Simulation summary

According to r²SCAN+SOC, As substituting for Si (next to 5 Hf, 3 Pd and 1 Si) in Hf2PdSi2 (space group C2/m) (1 in 12) has a density of states N(E) averaged over approximately EF ± 0.4 eV of 0.397 states/eV per atom.
At the r²SCAN level, a neutral In vacancy in PuIn3 (space group Pm-3m) (32-atom cell) shows a density of states N(E) averaged over approximately EF ± 0.4 eV of 0.975 states/eV per atom, a total magnetization of the cell of 0.000 μB and a largest local magnetic moment (spin contribution) of 5.429 μB.
According to r²SCAN, a neutral W vacancy in WCr2PtN (space group P4/mmm) (40-atom cell) has a density of states N(E) averaged over approximately EF ± 0.4 eV of 0.616 states/eV per atom, a total magnetization of the cell of 0.006 μB and a largest local magnetic moment (spin contribution) of 2.467 μB.
At the r²SCAN+rVV10 level, In substituting for Sb in TiNb2Sb (space group P42/mmc) (1 in 8) shows a density of states N(E) averaged over approximately EF ± 0.4 eV of 1.051 states/eV per atom.